Computed values

At the DFT (r2SCAN) level, CeNi2P2 (I4/mmm) shows a cell parameter a of 3.933 Å and a unit cell dimension c of 9.350 Å.
At the DFT (r2SCAN) level, a Cl dopant on a Se site (Cl_Se) in LiInSe2 (I4_1/amd) (on 1 of 16 sublattice sites) shows an energy of substitution of -1.0 eV.
In the lab, HgTe (F-43m) shows a longitudinal speed of sound of 2.76 km/s (298 K) and a Debye temperature of 141.5 K. According to PET-OMat-S (machine-learned potential), rock-salt HgTe (Fm-3m) has a vL (polycrystal) of 2.858 km/s, a transverse elastic wave velocity in the polycrystal of 1.417 km/s and an elastic Debye temperature θD of 154.0 K.
According to DFT (LDA), a two-dimensional crystal of HfTiSnS6 (Cm) (3 layers thick) has a conduction-band effective mass of 0.56 m₀.
According to MACE-MPA-0 (machine-learned potential), Y4CBiSb (Cmcm) has a transverse elastic wave velocity in the polycrystal of 1.902 km/s and an elastic Debye temperature θD of 214.1 K.
According to r²SCAN+rVV10, Fe2Ga2S5 (P-3m1) (remark: not the ground state) has a maximum site-projected spin moment of 3.562 μ_B.
According to hybrid DFT (HSE06), the (10-10) facet of Ti5In (P-62m) (8.7 Å thin film) has an electronic DOS in a window of about ±0.2 eV centered on the Fermi energy of 0.851 states/eV per atom.
According to DFT (r2SCAN), a neutral O vacancy in Zr3GaO (Cmcm) (30-atom cell, from the pure elements) has an energy of formation of 6.0 eV.